First-principles data

r²SCAN run on Ni2As (Fm-3m) finished: volume = 13 Å³ per atom